| compound | symmetry | system | functional | remark | result |
|---|---|---|---|---|---|
| MoAl5 | C2/c | Au substituting for Al (next to 10 Al and 2 Mo), 1 in 30 | HSE06 hybrid DFT | doubtful: it includes the strain energy of another functional's geometry | ΔE<sub>sub</sub> -0.43 eV |
| Bi<sub>2</sub>MgSr<sub>2</sub> (110) | Cmc2<sub>1</sub>, #36 | 14.1 Å slab | DFT (PBEsol) | - | VBM depth below vacuum 3.02 eV |
| Al<sub>2</sub>Ga<sub>2</sub>NP<sub>3</sub> | R3m, #160 | neutral N vacancy defect (VN), 32-atom cell, chemical potentials of the pure elements | vdW-DF3-opt2 | doubtful: it includes the strain energy of another functional's geometry | formation energy E<sub>f</sub> 2.75 eV |
| ScNi4As2 | P42/mnm | neutral Ni vacancy, 28-atom cell | r2SCAN meta-GGA | - | N(E) within ~0.4 eV of E<sub>F</sub> 0.726 states/eV per atom |
| Ni<sub>5</sub>Ir<sub>4</sub> (110) | I4/mmm, #139 | 16.5 Å slab | r2SCAN meta-GGA | - | surface energy σ 2.74 J/m2 |
| Zn6S5Se | C2 | (100) surface, 11.5 Å film | DFT-LDA | - | VBM depth below vacuum 5.96 eV |
| SnCs<sub>2</sub>BrI<sub>3</sub> (100) | Immm, #71 | 8.6 Å slab | DFT (PBEsol) | doubtful: the k-mesh, or the interpolation on it, may be too coarse | surface energy σ 0.10 J/m2 |
| Ga<sub>2</sub>Mg<sub>3</sub>GeO<sub>8</sub> | Cm, #8 | neutral antisite Mg on the Ga sublattice (MgGa) (site 2 of 2), 28-atom cell, chemical potentials of the pure elements | DFT-LDA | doubtful: it includes the strain energy of another functional's geometry | formation energy E<sub>f</sub> 0.40 eV |
| YSc2Al2N5 | C2/m | - | r2SCAN meta-GGA | - | formation energy from the elements -1.71 eV/atom |
| TaRb<sub>3</sub>S<sub>2</sub>Se<sub>2</sub> | Fmm2, #42 | - | DD-r2SCANH | - | calculated largest energy gap near the Fermi level 4.396 eV; calculated electronic gap between occupied and empty levels 4.396 eV |
| AlGa<sub>2</sub>N<sub>3</sub> | C222<sub>1</sub>, #20 | neutral Ga vacancy defect (VGa) (site 1 of 2), supercell of 48 atoms | OFR2 | - | net spin magnetisation per cell 3 μ_B; largest local spin magnetic moment μ<sub>spin</sub> 0.473 μ_B |
| Ni<sub>5</sub>Co (100) | Cmmm, #65 | 10.4 Å slab | HSEsol | doubtful: the run may have ended in a false, metastable or unconverged electronic or spin state | N(E) within ~0.2 eV of E<sub>F</sub> 0.252 states/eV per atom; spin polarisation in the vicinity of the Fermi level 13.70 %; largest local spin magnetic moment μ<sub>spin</sub> 2.321 μ_B |